Compound  Space group  Functional  Computed bandgap [eV]
yttrium aluminum nitride (YAl2N3)  Cmc2_1  HSE06  3.38